Q: What does r²SCAN give for Cr8Co (I4/mmm) (-2.4% uniaxial strain along [100]) (remark: doubtful)?
A: The strain energy per atom is 7.181 meV per atom and the uniaxial stress (tension positive) is -8.592 GPa.

Q: What does PET-OMat-S (machine-learned potential) give for AuAg$_{2}$Sn$_{2}$ (Pmma, No. 51)?
A: The mean atomic volume is 22.4 Å³ per atom.

Task: estimate the SevenNet-l3i5 (machine-learned potential) result for BaSr3Zr4O12 (P-42m).
Answer: min. optical phonon freq. at Γ (imag. as negative) -83.26 cm^-1

Q: What does r2SCAN+D3(BJ) give for HfVPt$_{2}$Se$_{8}$ (P2/m, No. 10) (spins antiparallel between neighbouring (001) planes)?
A: The density of states N(E) averaged over approximately E$_{F}$ ± 0.4 eV is 0.348 states/eV per atom, the largest local magnetic moment (spin contribution) is 1.547 Bohr magnetons and the total energy referenced to the ferromagnetically initialised calculation is -0.44 meV per V atom.

Task: estimate the r²SCAN result for ZrNiGe (Pnma, No. 62) (uniaxial [010] strain of +2%).
Answer: density of states N(E) averaged over approximately E$_{F}$ ± 0.4 eV 0.468 states/eV per atom, strain energy per atom 3.486 meV per atom and uniaxial stress (tension positive) 3.550 GPa

Task: estimate the PET-OMat-S (machine-learned potential) result for Zr$_{2}$IrNi$_{3}$Si$_{4}$ (P$\bar{4}$m2, No. 115) (-0.5% equibiaxial strain in (001)).
Answer: strain energy per atom 0.401 meV per atom and mean in-plane stress (negative in compression) -0.893 GPa

Q: What does r²SCAN give for CdTiO$_{3}$ (Pmc2$_{1}$, No. 26)?
A: The mass density is 6.242 g/cm³, the mean distance to the closest neighbouring atom is 1.996 Å, the cell parameter a is 7.638 Å, the unit-cell parameter b is 5.328 Å, the c-axis length is 5.446 Å and the shortest Cd–X distance (X any atom) is 2.246 Å.
When CdTiO3 (orthorhombic, Pnma) is measured, the density is 6.5 g/cm³ (298 K).

Q: What does r2SCAN+rVV10 give for Ca2Ir2Al (Immm)?
A: The density of states N(E) averaged over approximately E$_{F}$ ± 0.2 eV is 0.399 states/eV per atom.

Q: What does r2SCAN+D3(BJ) give for Ba$_{2}$In$_{2}$O$_{5}$ (Ima2, No. 46) (uniaxial [010] strain of -2%) (remark: doubtful)?
A: The orientationally averaged effective hole mass (harmonic average) is 0.692 m_0.

Task: estimate the r2SCAN+SOC result for URhSb (F-43m).
Answer: magnetic moment 0.63 μB/atom

Q: What does PET-OMAD-S (machine-learned potential) give for AgCuHgHfS$_{4}$ (I$\bar{4}$, No. 82) (remark: without LO-TO splitting)?
A: The highest-frequency Γ mode without LO–TO splitting is 368 cm^-1.

Task: estimate the DFT-LDA result for cubic AgTaO$_{3}$.
Answer: B$_{0}$ 238 GPa